Computed values

Calculations on the reaction chd* → cyclo[CH2CHCHCHCHCH]* + H* on Ir(111) precovered with 2.9 PF3 per nm² (1.03 nm² cell, chd: 1,3-cyclohexadiene) with r2SCAN+rVV10//rev-vdW-DF2 (remark: the same calculation in rev-vdW-DF2 missed its lab check on clean surfaces' barriers; any barrier to entering the layer is left out) yield an energy of the transition state relative to the gas-phase reactant of -2.18 eV.

With RPBE//rev-vdW-DF2, we obtain for the loss of one H atom from adsorbed CH3CH(CH3)OH to the Mo(110) surface, leaving CH3CH(CH2)OH* and H*, at an iodine precoverage of 5.3 atoms per nm² (A = 1.12 nm²) (remark: the barrier may be too high, as the path starts above the reactants' lowest state) an energy of the transition state relative to the gas-phase reactant of 1.92 eV and an energy of the transition state less that on the clean surface, both relative to the gas of 1.08 eV.

With RPBE//rev-vdW-DF2, we obtain for CpRu(CO)2(C2H5)(ads) → CpRu(CO)2(CHCH3)(ads) + H(ads) on Ru(10-15) at a CO precoverage of 8.9 nm⁻² (A = 1.69 nm²) (remark: any barrier to entering the layer is left out; the top lies below the separated reactants or products) an energy of the transition state relative to the gas-phase reactant of 1.78 eV.

Calculations on RhCl(CO)2(a) → RhCl(CO)(a) + CO(a) on silicon-precovered rhodium (211) at 3.7 Si nm⁻² (A = 1.07 nm²) with optB88-vdW//rev-vdW-DF2 (remark: the same calculation in rev-vdW-DF2 missed its lab check on clean surfaces' barriers) yield an energy of the transition state relative to the gas-phase reactant of -4.33 eV.

Calculations on the reaction AlCl3* → AlCl2* + Cl* on Al-terminated θ-CuAl2(001) precovered with 2.2 acac per nm² (1.83 nm² cell, acac: acetylacetonate) with RPBE//rev-vdW-DF2 (remark: the saddle has no imaginary mode on a rigid slab; the surface itself rearranges; counts from the reactant's rearranged layer; the top may be too high, as its layer is in a higher form than the reactant's) yield an energy of the transition state relative to the gas-phase reactant of 0.04 eV.

With optB88-vdW//rev-vdW-DF2, we obtain for H transfer to the surface (Si3H8* → SiH3SiHSiH3* + H*) on the Si-terminated TaSi2(10-12) slab with a preadsorbed F layer of 15.7 atoms nm⁻² (A = 1.53 nm²) (remark: the same calculation in rev-vdW-DF2 missed its lab check on clean surfaces' barriers; the layer has a lower arrangement that the search missed; the surface itself rearranges; counts from the reactant's rearranged layer; the top may be too high, as its layer is in a higher form than the reactant's; the search may have missed a lower arrangement of the layer; may include a further rebuilding of the surface) an energy of the transition state relative to the gas-phase reactant of 0.72 eV.